Calculated properties

| Crystal | Symmetry | System | Theory | Remark | Result | experimental value |
|---|---|---|---|---|---|---|
| hexagonal BN | - | Br hopping between interstitial positions, q = -1 | CCSD(T) embedded in RPA+ | this method missed its lab check | diffusion barrier in the (0 0 1) plane 0.18 eV | - |
| garnet Y$_{3}$Al$_{5}$O$_{12}$ | Ia$\bar{3}$d, No. 230 | Sb hopping between interstitial positions, q = +5 | r2SCAN | In r2SCAN a form with the displaced host atom further from the guest, or the host further rearranged, lies up to 0.6 eV below the lowest compact form | 3D migration barrier 2.51 eV | - |
| YF3 | - | B migration by the interstitial mechanism, orthorhombic, charge +3 | RPA+ on r2SCAN's orbitals | this method missed its lab check | activation energy for migration along [0 1 0] 1.29 eV | - |
| GaSb | - | Ni hopping between interstitial positions, q = 0 | RPA+ on r2SCAN's orbitals | - | 3D migration barrier 0.43 eV | - |
| ZrO2 | P21/c | Ti migration by the vacancy mechanism, monoclinic, on Zr's site, paired with a vacancy of Zr, charge -4 | r2SCAN | - | migration barrier E$_{m}$ in the [0 0 1] direction 2.28 eV; energy of the highest-lying transition state in which the impurity atom moves 2.28 eV; upper-bound estimate of the (1 0 0) in-plane migration energy barrier 2.46 eV; upper-bound migration barrier for 3D percolation 3.77 eV | - |
| Si | - | In hopping between interstitial positions, q = +1 | r2SCAN | - | 3D migration barrier 1.03 eV | - |
| zinc-blende BAs | - | Pd hopping between interstitial positions, q = 0 | HSE06 | this method missed its lab check | 3D migration barrier 1.09 eV | - |
| 4H-SiC | - | Pd hopping between interstitial positions, q = 0 | HSE06 | this method missed its lab check | diffusion barrier in the (0 0 1) plane 0.81 eV | - |
| bulk 2H-WSe$_{2}$ | P6$_{3}$/mmc, No. 194 | Br hopping between interstitial positions, q = +1 | r2SCAN | - | migration energy in the (0 0 1) plane 0.26 eV | - |
| α-quartz GeO$_{2}$ | - | Ag hopping between interstitial positions, q = +1 | r2SCAN | this method missed its lab check | activation energy for migration along [0 0 1] 0.18 eV | - |
| Mg3ZnO4 | Cm | Mg migration by the vacancy mechanism, charge: 2, path: the easiest | r2SCAN on a learned potential's paths | - | migration energy ΔE$_{m}$ 1.23 eV | - |
| TiO2 | - | Cl migration by the interstitial mechanism, anatase, charge +1 | CCSD(T) embedded in RPA+ | this method missed its lab check | diffusion barrier in the (0 0 1) plane 1.11 eV | - |
| Al | Fm-3m | Si migration by the vacancy mechanism, fcc, on Al's site, paired with a vacancy of Al | r2SCAN | - | 3D migration barrier 0.70 eV; energy of the highest-lying transition state in which the impurity atom moves 0.63 eV; activation energy for diffusion 1.42 eV; E$_{f}$^vac 0.79 eV; E$_{b}$(sol–vac) (attraction positive) 0.07 eV | Al (Fm-3m): activation energy of diffusion = 30.5 kcal/mol, or 1.32 eV (for Si) |
| GaAs | - | B–vacancy pair moving on the Ga sublattice, q = -3 | RPA+ on r2SCAN's orbitals | this method missed its lab check | 3D migration barrier 2.95 eV | - |
| CdTe | - | K hopping between interstitial positions, q = +1 | RPA+ on HSE06's orbitals | this method missed its lab check | 3D migration barrier 0.95 eV | - |
| rhombohedral LaAlO$_{3}$ | R$\bar{3}$c, No. 167 | C hopping between interstitial positions, q = +4 | HSE06 | - | migration energy in the (0 0 1) plane 1.85 eV | - |